First-principles data

## Cs3SrCd2F9 (space group P-3m1)
r2SCAN meta-GGA results
hole mass (in the ab plane): 1.9 m_e
hole mass (along c): 2.1 m_e

## SrAuSn (space group C2/m)
r2SCAN meta-GGA results
wavelength (dip in reflectance): 740 nm
reflectance (dip in reflectance): 49 %